According to DFT-HSE06, Rb₃TaCO₈ (Cm) has a calculated smallest direct gap of 5.793 eV.